Calculated properties

- Al3As5Ga3P (space group Pm), neutral vacancy on the gallium sublattice (next to 3 As and 1 P), supercell size: 24 atoms: DFT-r2SCAN average nearest-neighbor outward relaxation at the defect site -0.023 Å, max. displacement of host atoms 0.111 Å